Compound  Symmetry  System  Theory  Remark  Result
τ-boride Co20Al3B6  -  N_{B} defect, 1 in 6  OFR2  -  density of states within about 0.4 eV of the Fermi level 0.940 states/eV per atom; spin polarisation near the Fermi level -40.15 %; net spin moment of the cell 17.74 μB; largest spin moment on one atom 1.239 μB
intermetallic LaFe4Al8  I4/mmm  -  PBEsol+DMFT  -  largest lasting moment of a d shell in the paramagnet 1.183 μB; largest instantaneous moment of a d shell 2.023 μB
intermetallic Zr4PtAg  P4/mmm  -  PBEsol  -  density of states within about 0.4 eV of the Fermi level 0.645 states/eV per atom
titanium iridium germanide Ti6IrGe2  P-62m  neutral V_{Ge} defect, 27-atom cell, from the pure elements  r2SCAN  -  formation energy 3.83 eV
intermetallic In3SnBi  P21/m  -  HSE06  doubtful: it includes the strain energy of another functional's geometry  formation energy 0.04 eV/atom
intermetallic Sc2Pt11AuIn2  I4/mmm  -  r2SCAN  -  density of states within about 0.4 eV of the Fermi level 0.528 states/eV per atom
tantalum selenide Ta2Se3  P21/m  -  PBEsol  -  volume 19.4 Å³/atom
intermetallic SrAu2Ag2  I4/mmm  -  PBEsol  -  formation energy -0.35 eV/atom